First-principles data

TPSS gives Ag<sub>2</sub>Cu<sub>3</sub>InSn<sub>2</sub> in Pm an average DOS within approximately ±0.2 eV of the Fermi level of 0.341 states/eV per atom.
PBE predicts that ordered NiGe<sub>0.25</sub>Si<sub>0.75</sub> in R3 has an average DOS within approximately ±0.2 eV of the Fermi level of 0.354 states/eV per atom.
PBEsol gives trigonal Ti<sub>2</sub>C in R-3m ((10-10) plane strained biaxially by -1%) an average DOS within approximately ±0.2 eV of the Fermi level of 0.589 states/eV per atom, a mean Fermi velocity ⟨v<sub>F</sub>⟩ of 3.018 10⁵ m/s, a ΔE vs. the undeformed cell of 3.196 meV per atom and an average in-plane stress (tensile positive) of -3.080 GPa.
r²SCAN gives CuGeSb<sub>2</sub>S<sub>5</sub> in P3m1 (+1% biaxial strain parallel to (0001), zero out-of-plane strain) an average DOS within approximately ±0.2 eV of the Fermi level of 0.471 states/eV per atom.
revPBE predicts that ordered Zr<sub>0.2</sub>Ti<sub>0.8</sub>N in I4/m ((001) plane strained biaxially by -1%) has an average DOS within approximately ±0.2 eV of the Fermi level of 0.410 states/eV per atom.
LDA gives ordered Ge<sub>0.2</sub>Si<sub>0.8</sub>C in R3m an average DOS within approximately ±0.2 eV of the Fermi level of 0.175 states/eV per atom.
LDA gives IrRh<sub>2</sub>NiAl<sub>4</sub> in Pmm2 an average DOS within approximately ±0.2 eV of the Fermi level of 0.405 states/eV per atom.
PBE predicts that Pb3Si5 in Pmm2 (-2% biaxial strain in the (001) plane) has an average DOS within approximately ±0.2 eV of the Fermi level of 0.305 states/eV per atom and an average in-plane stress (tensile positive) of -1.244 GPa.
r²SCAN predicts that NbO<sub>2</sub> in I4<sub>1</sub>/amd ((001) plane strained biaxially by -0.5%) has an average DOS within approximately ±0.2 eV of the Fermi level of 0.232 states/eV per atom, a ΔE vs. the undeformed cell of 1.334 meV per atom and an average in-plane stress (tensile positive) of -3.751 GPa.
LDA gives PdAg2Sn in Fm-3m an average DOS within approximately ±0.2 eV of the Fermi level of 0.350 states/eV per atom and a mean Fermi velocity ⟨v<sub>F</sub>⟩ of 9.207 10⁵ m/s.
r²SCAN predicts that TaWSi4 in Cmmm (on the lattice of VWSi4) has an average DOS within approximately ±0.2 eV of the Fermi level of 0.211 states/eV per atom.
r²SCAN predicts that LaPd<sub>2</sub>Ge<sub>3</sub> in P6/mmm has an average DOS within approximately ±0.2 eV of the Fermi level of 0.381 states/eV per atom.
r²SCAN gives C15 Laves phase BaPd<sub>2</sub> ((001) plane strained biaxially by +2.4%) (remark: doubtful) an average DOS within approximately ±0.2 eV of the Fermi level of 0.174 states/eV per atom.
Measurements on unstrained TiFeO3 (R-3) find an ordered moment of 4 μB (for Fe, approximate, neutron diffraction). WC predicts that lithium niobate-type TiFeO<sub>3</sub> (constrained to the ScFeO<sub>3</sub> lattice) has an average DOS within approximately ±0.2 eV of the Fermi level of 0.465 states/eV per atom, a degree of spin polarisation around E<sub>F</sub> of -100 % and a highest spin magnetic moment among all atomic sites of 3.307 μ_B.
PBEsol predicts that Pt<sub>2</sub>PdNiSi<sub>4</sub> in Pm ((100) plane strained biaxially by -2.4%) has an average DOS within approximately ±0.2 eV of the Fermi level of 0.283 states/eV per atom.
LDA (VWN) gives BaPd<sub>2</sub>Sb<sub>2</sub> in P4/mmm (constrained to the BaPd<sub>2</sub>As<sub>2</sub> lattice) an average DOS within approximately ±0.2 eV of the Fermi level of 0.270 states/eV per atom.
As measured, MnAu4 (I4/m) has an ordered moment of 4.15 μB (for Mn). LDA gives MnAu<sub>4</sub> in I4/m (remark: doubtful: it relaxed to a cell whose proportions differ from the given one's by over 8%) an average DOS within approximately ±0.2 eV of the Fermi level of 0.288 states/eV per atom, a degree of spin polarisation around E<sub>F</sub> of -3.32 % and a highest spin magnetic moment among all atomic sites of 3.792 μ_B.
PBE gives rock-salt TmAs in Fm-3m an average DOS within approximately ±0.2 eV of the Fermi level of 5.963 states/eV per atom, a mean Fermi velocity ⟨v<sub>F</sub>⟩ of 0.662 10⁵ m/s, a degree of spin polarisation around E<sub>F</sub> of -91.46 % and a highest spin magnetic moment among all atomic sites of 1.511 μ_B.
SCAN predicts that TaHfTe4 in P2/m has an average DOS within approximately ±0.2 eV of the Fermi level of 0.478 states/eV per atom.
RPBE+D3 predicts that InGaBi2 in R3m (on the lattice of InGaSb2) has an average DOS within approximately ±0.2 eV of the Fermi level of 0.092 states/eV per atom.
PBE gives CuTe in Fm-3m an average DOS within approximately ±0.2 eV of the Fermi level of 0.524 states/eV per atom and a mean Fermi velocity ⟨v<sub>F</sub>⟩ of 9.056 10⁵ m/s.
PBEsol gives CuPt-ordered InSb<sub>0.5</sub>As<sub>0.5</sub> ((0001) plane strained biaxially by +1.2%) (remark: doubtful) an average DOS within approximately ±0.2 eV of the Fermi level of 0.041 states/eV per atom.
PBEsol predicts that HfNiSi<sub>2</sub> in Pmn2<sub>1</sub> ((001) plane strained biaxially by +0.5%) has an average DOS within approximately ±0.2 eV of the Fermi level of 0.295 states/eV per atom, a ΔE vs. the undeformed cell of 0.665 meV per atom and an average in-plane stress (tensile positive) of 1.553 GPa.
MS2 gives Ir3Ga in Pm-3m an average DOS within approximately ±0.2 eV of the Fermi level of 1.122 states/eV per atom and a mean Fermi velocity ⟨v<sub>F</sub>⟩ of 3.031 10⁵ m/s.